We ran DFT (r2SCAN) on rhombohedral Cu3CdHfO6 [R3m, #160] and found that its formation enthalpy is -1.29 eV atom⁻¹. We ran MACE-MPA-0 (machine-learned potential) on Fe2Co3Zn [P-3m1] and found that its elastic stiffness constant C44 is 75.93 GPa, its ν_VRH is 0.308, its speed of sound (longitudinal, polycrystalline) is 6.135 km s⁻¹, its transverse acoustic velocity vT in polycrystalline form is 3.229 km s⁻¹ and its Debye temperature from elastic constants is 472.4 K. When W3Pb [Pm-3n] (+1% biaxial strain in the (111) plane) is calculated with PET-OMat-S (machine-learned potential), the volume per atom is 17.8 Å3/atom. We ran DFT (LDA) on CaSn2Te3 [P-3m1] (-1% biaxial strain in the (0001) plane) and found that its mh* (harmonic average over directions) is 0.096 m_0, its energy difference ΔE with respect to the unstrained lattice is 1.303 meV/atom and its average in-plane normal stress (+ tensile, − compressive) is -0.680 GPa.